Simulation summary

1. amorphous indium gallium oxide with an atomic In:Ga ratio of 1:2, Ga atom (bonded to 4 O; to 5 O without the defect; 2.37 Å from the defect) at an O vacancy holding two H (charge 0; as two H on metals; the missing O was bonded to 3 Ga; nearest metals Ga at 1.9 Å, Ga at 2.3 Å, Ga at 2.4 Å, Ga at 2.9 Å and Ga at 3.0 Å): r²SCAN (remark: such values missed their lab check; a learned potential made the glass) ⁷¹Ga QCC (C_Q) 30.1 MHz, electric-field-gradient (EFG) asymmetry η 0.39
2. amorphous gallium zinc oxide with an atomic Ga:Zn ratio of 5:1, Ga atom (bonded to 5 O; 2.56 Å from the defect) at an O vacancy (charge +2; the missing O was bonded to 3 Ga; nearest metals Ga at 2.2 Å, Ga at 2.5 Å, Ga at 2.6 Å, Ga at 3.1 Å and Zn at 3.1 Å): LAK on r2SCAN geometries (remark: such values missed their lab check; a learned potential made the glass) ⁷¹Ga QCC (C_Q) 20.8 MHz